{"formula": "AlH(CH₃)₂_ads → AlH(CH₃)_ads + CH₃_ads on CuAl₂(001) (θ phase, Al termination, 9.6 preadsorbed Cl/nm²)", "case": "1.46 nm² cell", "xc": "harmonic transition-state theory on rev-vdW-DF2", "remark": "this method missed its lab check on clean surfaces' barriers; the surface itself rearranges; the layer rearranges into a higher form than its reference, and a lower one may exist; the layer has a lower arrangement that the search missed; the barrier may be too high, as the path starts above the reactants' lowest state; may include a further rebuilding of the surface", "base-10 logarithm of the forward reaction rate constant in s⁻¹ at 200 °C": 0.3, "base-10 logarithm of the forward reaction rate constant in s⁻¹ at 300 °C": 2.2, "base-10 logarithm of the forward reaction rate constant in s⁻¹ at 400 °C": 3.5}